- Pb3Ge5 (Pm, monoclinic): r2SCAN density of states within about 0.4 eV of the Fermi level 0.159 states/eV per atom